Simulation summary

| Compound | Space group | Case | Functional | Remark | Result |
|---|---|---|---|---|---|
| Ir0.746Ni0.254 | Fm-3m, no. 225 | random solid solution | r2SCAN | - | mean absolute spin magnetic moment within Ir atomic spheres 0.14 Bohr magnetons; mean absolute spin magnetic moment within Ni atomic spheres 0.66 Bohr magnetons |
| LuTaO4 | I41/a | Ta on Lu's site, in the growth that favours it most | r²SCAN with HSE06 band edges | further charges may be stable | formation energy E_f of the defect with charge +2 for a Fermi level at the top of the valence band -7.39 eV; formation energy E_f of the defect with charge +1 for a Fermi level at the top of the valence band -2.96 eV; formation energy E_f of the defect with charge 0 for a Fermi level at the top of the valence band 2.09 eV |
| RbTmP4O12 | P2_1/c, no. 14 | Cl-for-O substitution (ClO), 4e position (0.16, 0.71, 0.1), grown under conditions most conducive to this defect | r²SCAN with HSE06 band edges | - | energy of defect formation with the Fermi level at the gap centre 1.62 eV |
| Ga2SiSe | I-42d, no. 122 | Si vacancy (VSi), at the chemical potential limit most favorable to the defect | r²SCAN with HSE06 band edges | further charges may be stable | energy of defect formation with the Fermi level at the gap centre 1.77 eV |
| GdTi0.125V0.875O3 | Pnma, no. 62 | random solid solution | r²SCAN+U | - | ΔEf -3.28 eV/atom |
| BaCa2MgSi2O8 | P-3, no. 147 | - | r²SCAN with HSE06 band edges | only lower bounds | p-type limit of EF − EV 0.78 eV; EC − EF at the n-type dopability limit 1.50 eV |
| ordered GeTe0.8Se0.2 | I4/mmm, no. 139 | (107)-oriented surface, a half layer of Se termination above Ge | r²SCAN+rVV10 | - | perpendicular relaxation of the outermost selenium atoms away from the slab's central plane -0.27 Å |
| MgB2C2 | Cmce, no. 64 | Be-for-B substitution (BeB), 8f (0, 0.09, 0.22) | r²SCAN with HSE06 band edges | further charges may be stable | trap level Et − Ev (0/-) 0.34 eV; trap depth Ec − Et (0/-) 1.55 eV |
| Ca3MgPd3 | Cmcm, no. 63 | (100)-oriented surface, Ca3MgPd3 termination above Ca3MgPd3 | r2SCAN | - | azimuthally averaged tensile surface stress 0.7 N/m |
| sphalerite zinc telluride | - | vacancy-H pair (V_Zn–H_i) | HSE06 | v_Zn–H_i(-3) is lower with its parts further apart | magnetic moment (q = -3) 0 Bohr magnetons |
| manganese metagermanate | C2/c, no. 15 | (110)-oriented surface, O termination above Mn | r²SCAN+U | - | γ_surf 0.77 J m⁻² |
| Hf2AlSi2 | Immm | dilute As solute | r2SCAN | it replaces Si | ΔH_sol at saturation 1.78 eV; ΔV on adding the solute 2.3 Å³ per solute atom |